lone sodium atom on a free-standing one-layer 1T-ZrS₂ membrane with one missing S atom in the top face
functional: rev-vdW-DF2 on r2SCAN+rVV10 geometries
remark: the same calculation in r2SCAN+rVV10 missed its lab check
energy relative to the free atom (at the transition state for passing through): 0.74 eV
energy relative to an adatom on the pristine sheet (at the transition state for passing through): 3.19 eV

adsorbate-free Ru (0001) facet, surface Ru atom (bonded to H and 9 Ru, and to S of the adsorbate; 0.1 Å above the adsorbate-free surface's top heavy atom) beside the adsorbed product of the step EtSH → SEt* + H* (EtSH dissociates at a bond to H), coverage 0.99 per nm²
functional: RPBE ΔSCF on r2SCAN+rVV10 geometries
remark: its lab check passed, but had no case like this; the product may have lower forms
core-level Ru 3d5/2 binding energy (from the Fermi level, calibrated to one measured line): 279.79 eV
core-level Ru 3d5/2 binding-energy shift (relative to the substrate's own line): -0.20 eV

the reaction AlH(iPr-amd)* → AlH* + iPr-amd* on Cu(111), iPr-amd: N,N'-diisopropylacetamidinate
functional: optB88-vdW//rev-vdW-DF2
remark: the same calculation in rev-vdW-DF2 missed its lab check; DFT didn't follow the whole path
activation barrier from the adsorbed reactant: 1.59 eV

Ti₂InC MAX phase, (11-20) top surface, current in that plane and perpendicular to [1-100], single crystal with fully diffuse surfaces
functional: r2SCAN + a Boltzmann size-effect model
remark: not checked against measurements; its bulk resistivity comes from a calculation that missed its lab check
square-wire resistivity at 295 K (5 nm wide): 131 μΩ cm
square-wire resistivity at 295 K (10 nm wide): 94.7 μΩ cm
square-wire resistivity at 295 K (20 nm wide): 71.7 μΩ cm

fourth intermediate in the aqueous oxidation of the Si-P bond of SiH2(OH)-PH2 (a cluster model of phosphorus-doped silicon) by peracetic acid, 3 further explicit waters, etchant at 1 mol/L, multistep oxidation; at this point: adduct after the oxidant has split
functional: ωB97M-V/SMD//B3LYP-D4
Si-P Wiberg bond order (bond to the leaving group): 0.61
intrinsic atomic orbital charge on the central Si: 1.11 e
intrinsic atomic orbital charge on the leaving P: 0.86 e

one Sr atom on suspended single-layer h-BN with a double vacancy, at the transition state for passing through
functional: r2SCAN+rVV10
distance from the sheet's mid-plane: 0.00 Å
Bader charge of Sr: 1.44 e
Hirshfeld moment of Sr: 0.00 μB
net spin moment: 0 μB
shortest Sr-N distance: 2.18 Å
shortest Sr-B distance: 2.50 Å

gas-phase dissociation HfEt(NMe2) → Hf(NMe2) + C2H5
functional: PBE0-D3(BJ)//ωB97X-D3(BJ)
remark: not checked against measurements; the spin-orbit correction may lower a closed shell slightly too much
bond dissociation energy at 0 K: 2.72 eV

cleavage of the Si–H bond in the Si(SiH₃)(OH)₂–H cluster model of silicon by F⁻ in aqueous solution, 3 further explicit waters, etchant at 1 mol/L, associative path
functional: PBE0-D3(BJ)/SMD//B3LYP-D4
remark: this method missed its lab check
Gibbs energy barrier at 25 °C (largest rise from the reactants or any minimum reached first): 65.5 kJ/mol
log10 of the Eyring rate per bond in s⁻¹ (25 °C, 1 mol/L of etchant): 1.3